Simulation summary

Within DFT-PBE, a substitutional Ge impurity at the P site in Al2BaP2 (P63/mmc, No. 194) (25% Ge doping) is found to have a density of states N(E) averaged over approximately EF ± 0.4 eV of 0.289 states/eV per atom.